Calculations on Ti$_{3}$Ru$_{3}$AsP$_{2}$ [No. 189] (spin-orbit: if heavy) with DFT-r2SCAN yield a r2SCAN logarithmically averaged phonon energy ħω_log, with the spin-orbit coupling correction if any of 16.4 meV, a defect-free London length λ$_{L}$ calculated with r2SCAN, including the spin-orbit correction if any of 115 nm, a clean-limit coherence length (r2SCAN, with any SOC correction) of 12 nm, a relative width of the superconducting gap distribution on the Fermi surface in r2SCAN, with any spin-orbit coupling correction of 28 % and a λ × mean-squared phonon energy from r2SCAN (SOC correction included, if any) of 401 meV².

Calculations on CaAl$_{3}$ [No. 194] (spin-orbit: if heavy) with DFT-r2SCAN yield a r2SCAN logarithmically averaged phonon energy ħω_log, with the spin-orbit coupling correction if any of 20.8 meV, a defect-free London length λ$_{L}$ calculated with r2SCAN, including the spin-orbit correction if any of 58 nm, a clean-limit coherence length (r2SCAN, with any SOC correction) of 271 nm, a relative width of the superconducting gap distribution on the Fermi surface in r2SCAN, with any spin-orbit coupling correction of 24 % and a λ × mean-squared phonon energy from r2SCAN (SOC correction included, if any) of 322 meV².

Calculations on ScCoB$_{4}$ [No. 65] (spin-orbit: if heavy) with DFT-r2SCAN yield a r2SCAN logarithmically averaged phonon energy ħω_log, with the spin-orbit coupling correction if any of 49.0 meV and a λ × mean-squared phonon energy from r2SCAN (SOC correction included, if any) of 1109 meV².

Calculations on Zr4NbN2 [I4/mmm] (spin-orbit: if heavy) with DFT-r2SCAN yield a r2SCAN logarithmically averaged phonon energy ħω_log, with the spin-orbit coupling correction if any of 10.3 meV, a defect-free London length λ$_{L}$ calculated with r2SCAN, including the spin-orbit correction if any of 64 nm, a clean-limit coherence length (r2SCAN, with any SOC correction) of 19 nm, a relative width of the superconducting gap distribution on the Fermi surface in r2SCAN, with any spin-orbit coupling correction of 51 % and a λ × mean-squared phonon energy from r2SCAN (SOC correction included, if any) of 462 meV².

With DFT-r2SCAN, we obtain for BaRuGe$_{3}$ [No. 107] (spin-orbit: if heavy) a r2SCAN logarithmically averaged phonon energy ħω_log, with the spin-orbit coupling correction if any of 11.9 meV, a defect-free London length λ$_{L}$ calculated with r2SCAN, including the spin-orbit correction if any of 73 nm, a clean-limit coherence length (r2SCAN, with any SOC correction) of 138 nm, a relative width of the superconducting gap distribution on the Fermi surface in r2SCAN, with any spin-orbit coupling correction of 58 %, a λ × mean-squared phonon energy from r2SCAN (SOC correction included, if any) of 136 meV² and a clean-limit depairing current density of 14 MA/cm².

Calculations on Zr$_{5}$N$_{4}$ [No. 87] (spin-orbit: if heavy) with DFT-r2SCAN yield a r2SCAN logarithmically averaged phonon energy ħω_log, with the spin-orbit coupling correction if any of 27.1 meV, a defect-free London length λ$_{L}$ calculated with r2SCAN, including the spin-orbit correction if any of 64 nm, a clean-limit coherence length (r2SCAN, with any SOC correction) of 27 nm, a relative width of the superconducting gap distribution on the Fermi surface in r2SCAN, with any spin-orbit coupling correction of 61 % and a λ × mean-squared phonon energy from r2SCAN (SOC correction included, if any) of 1096 meV².

With DFT-r2SCAN, we obtain for Sc2BC2 [I4/mmm] (spin-orbit: if heavy) a r2SCAN logarithmically averaged phonon energy ħω_log, with the spin-orbit coupling correction if any of 42.7 meV and a λ × mean-squared phonon energy from r2SCAN (SOC correction included, if any) of 947 meV².

Calculations on CaGe [No. 63] (spin-orbit: if heavy) with DFT-r2SCAN yield a r2SCAN logarithmically averaged phonon energy ħω_log, with the spin-orbit coupling correction if any of 16.2 meV and a λ × mean-squared phonon energy from r2SCAN (SOC correction included, if any) of 95 meV².

With DFT-r2SCAN, we obtain for Y$_{2}$Tc$_{3}$Si [No. 194] (spin-orbit: if heavy) a r2SCAN logarithmically averaged phonon energy ħω_log, with the spin-orbit coupling correction if any of 15.6 meV, a defect-free London length λ$_{L}$ calculated with r2SCAN, including the spin-orbit correction if any of 59 nm, a clean-limit coherence length (r2SCAN, with any SOC correction) of 288 nm, a relative width of the superconducting gap distribution on the Fermi surface in r2SCAN, with any spin-orbit coupling correction of 59 %, a λ × mean-squared phonon energy from r2SCAN (SOC correction included, if any) of 175 meV² and a B$_{c}$(0 K) of 15 mT.

Calculations on ScNb$_{2}$CN$_{2}$ [No. 164] (spin-orbit: if heavy) with DFT-r2SCAN yield a r2SCAN logarithmically averaged phonon energy ħω_log, with the spin-orbit coupling correction if any of 23.6 meV, a defect-free London length λ$_{L}$ calculated with r2SCAN, including the spin-orbit correction if any of 49 nm, a clean-limit coherence length (r2SCAN, with any SOC correction) of 46 nm, a relative width of the superconducting gap distribution on the Fermi surface in r2SCAN, with any spin-orbit coupling correction of 24 % and a λ × mean-squared phonon energy from r2SCAN (SOC correction included, if any) of 1069 meV².

With DFT-r2SCAN, we obtain for CoBe$_{4}$Si [No. 216] (spin-orbit: if heavy) a r2SCAN logarithmically averaged phonon energy ħω_log, with the spin-orbit coupling correction if any of 34.5 meV, a defect-free London length λ$_{L}$ calculated with r2SCAN, including the spin-orbit correction if any of 48 nm, a clean-limit coherence length (r2SCAN, with any SOC correction) of 4717 nm and a λ × mean-squared phonon energy from r2SCAN (SOC correction included, if any) of 721 meV².

Calculations on TcRuSi [Pnma] (spin-orbit: if heavy) with DFT-r2SCAN yield a r2SCAN logarithmically averaged phonon energy ħω_log, with the spin-orbit coupling correction if any of 20.0 meV, a defect-free London length λ$_{L}$ calculated with r2SCAN, including the spin-orbit correction if any of 81 nm, a clean-limit coherence length (r2SCAN, with any SOC correction) of 42 nm, a relative width of the superconducting gap distribution on the Fermi surface in r2SCAN, with any spin-orbit coupling correction of 27 % and a λ × mean-squared phonon energy from r2SCAN (SOC correction included, if any) of 370 meV².

With DFT-r2SCAN, we obtain for CaC$_{7}$ [No. 65] (spin-orbit: if heavy) a r2SCAN logarithmically averaged phonon energy ħω_log, with the spin-orbit coupling correction if any of 26.8 meV, a defect-free London length λ$_{L}$ calculated with r2SCAN, including the spin-orbit correction if any of 52 nm, a clean-limit coherence length (r2SCAN, with any SOC correction) of 27 nm, a relative width of the superconducting gap distribution on the Fermi surface in r2SCAN, with any spin-orbit coupling correction of 67 %, a λ × mean-squared phonon energy from r2SCAN (SOC correction included, if any) of 5128 meV² and a clean-limit depairing current density of 141 MA/cm².

With DFT-r2SCAN, we obtain for Be4BC [P4/mmm] (spin-orbit: if heavy) a r2SCAN logarithmically averaged phonon energy ħω_log, with the spin-orbit coupling correction if any of 55.2 meV, a defect-free London length λ$_{L}$ calculated with r2SCAN, including the spin-orbit correction if any of 38 nm, a clean-limit coherence length (r2SCAN, with any SOC correction) of 558 nm, a relative width of the superconducting gap distribution on the Fermi surface in r2SCAN, with any spin-orbit coupling correction of 34 % and a λ × mean-squared phonon energy from r2SCAN (SOC correction included, if any) of 1710 meV².

Calculations on Sc$_{7}$S$_{8}$ [No. 225] (spin-orbit: if heavy) with DFT-r2SCAN yield a r2SCAN logarithmically averaged phonon energy ħω_log, with the spin-orbit coupling correction if any of 21.3 meV, a defect-free London length λ$_{L}$ calculated with r2SCAN, including the spin-orbit correction if any of 52 nm, a clean-limit coherence length (r2SCAN, with any SOC correction) of 1368 nm and a λ × mean-squared phonon energy from r2SCAN (SOC correction included, if any) of 232 meV².

With DFT-r2SCAN, we obtain for LiAg$_{2}$Ge [No. 225] (spin-orbit: if heavy) a r2SCAN logarithmically averaged phonon energy ħω_log, with the spin-orbit coupling correction if any of 7.8 meV, a defect-free London length λ$_{L}$ calculated with r2SCAN, including the spin-orbit correction if any of 36 nm, a clean-limit coherence length (r2SCAN, with any SOC correction) of 1462 nm and a λ × mean-squared phonon energy from r2SCAN (SOC correction included, if any) of 94 meV².